First-principles data

Sn$_{3}$InPd$_{4}$La$_{2}$ [P$\bar{4}$m2] was studied in r2SCAN, where its magnitude of the In quadrupole coupling constant equals 112 MHz and its highest pure quadrupole resonance frequency of indium equals 18.6 MHz.

ZnIr$_{2}$Ca$_{3}$ [R$\bar{3}$c] was studied in r2SCAN, where its magnitude of the Zn quadrupole coupling constant equals 31.6 MHz and its highest pure quadrupole resonance frequency of zinc equals 9.48 MHz.

Al$_{4}$RuLaGe$_{2}$ [P4/mmm] was studied in r2SCAN, where its magnitude of the Ru quadrupole coupling constant equals 12.5 MHz, its highest pure quadrupole resonance frequency of ruthenium equals 3.76 MHz, its electric field gradient (EFG) V$_{zz}$ at aluminum nuclei equals -3.10 ×10²¹ V/m², its asymmetry parameter η of the Al EFG tensor equals 0.93, its magnitude of the Al quadrupole coupling constant equals 11.0 MHz and its highest pure quadrupole resonance frequency of aluminum equals 2.93 MHz.

Within r2SCAN, Ga2Ge2O7 [P21/c] is found to have a magnitude of the Ge quadrupole coupling constant of 32.7 MHz and a highest pure quadrupole resonance frequency of germanium of 5.27 MHz.

Within r2SCAN, BaMgPd2Zn2 [P-3m1] is found to have a magnitude of the Mg quadrupole coupling constant of 4.64 MHz, a highest pure quadrupole resonance frequency of magnesium of 1.39 MHz, an electric field gradient (EFG) V$_{zz}$ at palladium nuclei of 3.33 ×10²¹ V/m², an asymmetry parameter η of the Pd EFG tensor of 0.00, a magnitude of the Pd quadrupole coupling constant of 53.1 MHz and a highest pure quadrupole resonance frequency of palladium of 15.9 MHz.

La2PdAu3Al4 [P-4m2] was studied in r2SCAN, where its magnitude of the Pd quadrupole coupling constant equals 31.9 MHz and its highest pure quadrupole resonance frequency of palladium equals 9.56 MHz.

Within r2SCAN, TaCoB3 [Cmcm] is found to have a magnitude of the Co quadrupole coupling constant of 30.4 MHz and a highest pure quadrupole resonance frequency of cobalt of 6.43 MHz.

NiBaS$_{2}$ [P4/nmm] was studied in r2SCAN, where its magnitude of the Ni quadrupole coupling constant equals 3.65 MHz and its highest pure quadrupole resonance frequency of nickel equals 2.01 MHz.

CoBaF$_{4}$ [Cc] was studied in r2SCAN+U, where its magnitude of the Co quadrupole coupling constant equals 98.1 MHz and its highest pure quadrupole resonance frequency of cobalt equals 21.0 MHz.

AlPtLaN [P4/nmm] was studied in r2SCAN, where its magnitude of the Al quadrupole coupling constant equals 11.9 MHz, its highest pure quadrupole resonance frequency of aluminum equals 3.57 MHz, its electric field gradient (EFG) V$_{zz}$ at nitrogen nuclei equals -2.45 ×10²¹ V/m², its asymmetry parameter η of the N EFG tensor equals 0.00, its magnitude of the N quadrupole coupling constant equals 1.21 MHz and its highest pure quadrupole resonance frequency of nitrogen equals 0.906 MHz.

MgZrIn2 [Cmmm] was studied in r2SCAN, where its magnitude of the Zr quadrupole coupling constant equals 28.9 MHz, its highest pure quadrupole resonance frequency of zirconium equals 8.60 MHz, its electric field gradient (EFG) V$_{zz}$ at indium nuclei equals -15.6 ×10²¹ V/m², its asymmetry parameter η of the In EFG tensor equals 0.44, its magnitude of the In quadrupole coupling constant equals 290 MHz and its highest pure quadrupole resonance frequency of indium equals 47.6 MHz.

Within r2SCAN, Pd$_{9}$TiLa$_{2}$ [P4/mmm] is found to have a magnitude of the Ti quadrupole coupling constant of 5.53 MHz and a highest pure quadrupole resonance frequency of titanium of 1.19 MHz.

MgAcON [Pca2$_{1}$] was studied in r2SCAN, where its magnitude of the N quadrupole coupling constant equals 0.310 MHz and its highest pure quadrupole resonance frequency of nitrogen equals 0.307 MHz.

Within r2SCAN, Al$_{4}$NiMg [Cmcm] is found to have a magnitude of the Ni quadrupole coupling constant of 5.94 MHz and a highest pure quadrupole resonance frequency of nickel of 2.97 MHz.

Within r2SCAN, GaCrTiC [P$\bar{3}$m1] is found to have a magnitude of the Cr quadrupole coupling constant of 4.72 MHz, a highest pure quadrupole resonance frequency of chromium of 2.36 MHz, an electric field gradient (EFG) V$_{zz}$ at gallium nuclei of -15.0 ×10²¹ V/m², an asymmetry parameter η of the Ga EFG tensor of 0.00, a magnitude of the Ga quadrupole coupling constant of 62.1 MHz and a highest pure quadrupole resonance frequency of gallium of 31.0 MHz.

Within r2SCAN, Pt$_{4}$Ca$_{2}$Ge$_{3}$As [P$\bar{4}$m2] is found to have a magnitude of the As quadrupole coupling constant of 58.3 MHz and a highest pure quadrupole resonance frequency of arsenic of 29.1 MHz.

Au6Ga2Al [P-62m] was studied in r2SCAN, where its magnitude of the Al quadrupole coupling constant equals 3.26 MHz and its highest pure quadrupole resonance frequency of aluminum equals 0.978 MHz.

Within r2SCAN, In$_{8}$MgLa$_{2}$ [P4/mmm] is found to have a magnitude of the Mg quadrupole coupling constant of 1.51 MHz and a highest pure quadrupole resonance frequency of magnesium of 0.453 MHz.

Within r2SCAN, Ag$_{2}$SrNa$_{2}$As$_{2}$ [R$\bar{3}$m] is found to have a magnitude of the Sr quadrupole coupling constant of 3.20 MHz, a highest pure quadrupole resonance frequency of strontium of 0.534 MHz, an electric field gradient (EFG) V$_{zz}$ at silver nuclei of 17.9 ×10²¹ V/m², an asymmetry parameter η of the Ag EFG tensor of 0.00, an electric field gradient (EFG) V$_{zz}$ at arsenic nuclei of -6.97 ×10²¹ V/m² and an asymmetry parameter η of the As EFG tensor of 0.00.

Ti$_{3}$NiCu$_{2}$S$_{8}$ [R$\bar{3}$m] was studied in r2SCAN, where its magnitude of the Ni quadrupole coupling constant equals 2.62 MHz, its highest pure quadrupole resonance frequency of nickel equals 1.31 MHz, its electric field gradient (EFG) V$_{zz}$ at titanium nuclei equals 1.78 ×10²¹ V/m², its asymmetry parameter η of the Ti EFG tensor equals 0.56, its magnitude of the Ti quadrupole coupling constant equals 10.6 MHz and its highest pure quadrupole resonance frequency of titanium equals 2.20 MHz.

InZnSr [P$\bar{6}$m2] was studied in r2SCAN, where its magnitude of the Zn quadrupole coupling constant equals 28.3 MHz, its highest pure quadrupole resonance frequency of zinc equals 8.48 MHz, its electric field gradient (EFG) V$_{zz}$ at indium nuclei equals 17.1 ×10²¹ V/m², its asymmetry parameter η of the In EFG tensor equals 0.00, its magnitude of the In quadrupole coupling constant equals 319 MHz and its highest pure quadrupole resonance frequency of indium equals 53.2 MHz.

Within r2SCAN+rVV10, Rb2MnU2Se6 [C2/m] is found to have a magnitude of the Mn quadrupole coupling constant of 7.24 MHz and a highest pure quadrupole resonance frequency of manganese of 1.98 MHz.

LiBaP [P-6m2] was studied in r2SCAN+rVV10, where its magnitude of the Ba quadrupole coupling constant equals 66.8 MHz, its highest pure quadrupole resonance frequency of barium equals 33.4 MHz, its electric field gradient (EFG) V$_{zz}$ at phosphorus nuclei equals 1.00 ×10²¹ V/m² and its asymmetry parameter η of the P EFG tensor equals 0.00.

Within r2SCAN, Cu$_{2}$NiCo [R3m] is found to have a magnitude of the Ni quadrupole coupling constant of 0.420 MHz and a highest pure quadrupole resonance frequency of nickel of 0.210 MHz.

NbMnF$_{6}$ [P$\bar{1}$] was studied in r2SCAN+U, where its magnitude of the Nb quadrupole coupling constant equals 90.1 MHz and its highest pure quadrupole resonance frequency of niobium equals 14.0 MHz.

VLaSe$_{3}$ [Pnma] was studied in r2SCAN, where its magnitude of the V quadrupole coupling constant equals 1.95 MHz and its highest pure quadrupole resonance frequency of vanadium equals 0.387 MHz.

Within r2SCAN, Ca2MnNi4As3 [P-4m2] is found to have a magnitude of the Mn quadrupole coupling constant of 17.4 MHz and a highest pure quadrupole resonance frequency of manganese of 5.22 MHz.

Within r2SCAN, GaRhMg [P$\bar{6}$2m] is found to have a magnitude of the Ga quadrupole coupling constant of 12.3 MHz and a highest pure quadrupole resonance frequency of gallium of 6.46 MHz.

Within r2SCAN, Pt$_{2}$CaO$_{6}$ [P$\bar{3}$1m] is found to have a magnitude of the O quadrupole coupling constant of 6.20 MHz and a highest pure quadrupole resonance frequency of oxygen of 1.73 MHz.

C24H28B2N16O2Sr [P-1] was studied in r2SCAN+rVV10, where its magnitude of the B quadrupole coupling constant equals 0.058 MHz, its highest pure quadrupole resonance frequency of boron equals 0.031 MHz, its electric field gradient (EFG) V$_{zz}$ at oxygen nuclei equals -11.5 ×10²¹ V/m², its asymmetry parameter η of the O EFG tensor equals 0.86, its magnitude of the O quadrupole coupling constant equals 7.11 MHz and its highest pure quadrupole resonance frequency of oxygen equals 1.92 MHz.

Within r2SCAN, Co$_{2}$Mg$_{3}$La$_{2}$ [C2/m] is found to have a magnitude of the Co quadrupole coupling constant of 26.7 MHz and a highest pure quadrupole resonance frequency of cobalt of 5.51 MHz.

SnSc$_{2}$K$_{2}$S$_{6}$ [C2/m] was studied in r2SCAN+rVV10, where its magnitude of the Sc quadrupole coupling constant equals 2.23 MHz, its highest pure quadrupole resonance frequency of scandium equals 0.478 MHz, its electric field gradient (EFG) V$_{zz}$ at tin nuclei equals -2.58 ×10²¹ V/m² and its asymmetry parameter η of the Sn EFG tensor equals 0.32.